Computed values

Crystal; Space group; Case; Functional; Remark; Result; experiment
CoIrTa; No. 194; -; MACE-MPA-0 (machine-learned potential); without LO-TO splitting; highest Γ-point phonon frequency 233 cm-1; -
LaRu2Si2N; I4/mmm; -1.5% uniaxial strain along [110]; DFT-r2SCAN; -; cell volume per atom 16 Å³ per atom; -
NiZnAl; P42/mmc; -; DFT (LDA); -; electronic density of states near the Fermi level (within about 0.2 eV) 0.358 states/eV per atom; -
manganese disulfide; No. 166; -; DFT (LDA); -; "electronic density of states near the Fermi level (within about 0.4 eV) 0.525 states/eV per atom; spin polarisation near the Fermi level -26.61 %; maximum atom-resolved spin moment 2.719 μB"; MnS2 (Pa-3): ordered moment = 5 μB (for Mn, 4.2 K)